1. (101)-oriented alpha-cristobalite SiO2 with 4.9 Q3 Si-OH surface sites per nm², band of the Si-O stretch of O bonded to Mo and Si (mixed with the Mo-O stretch of O bonded to Mo and Si; one mode per cell) at the reacting site before the step O-MoCl3(OH)* + H2O → O-MoCl2(OH)2* + HCl (earlier: MoCl5 binds at O-H and loses Cl as HCl, then H2O replaces the grafted group's Cl with OH, releasing HCl), slab model with a cell area of 1.6 nm²: PBEsol (remark: not checked against measurements) infrared band strength per cell for out-of-plane polarisation 380 km/mol
2. otherwise clean Si(001)-2×1, band of the scissor of SiH2 bonded to two Ge (one mode per cell) at the reacting site before the step SiH2* → SiH* + H* (bridging neighbouring atoms of two dimers in one row (Ge and Ge)), 2.4 nm² cell: rev-vdW-DF2 (remark: not checked against measurements) infrared band strength per cell for out-of-plane polarisation 48 km/mol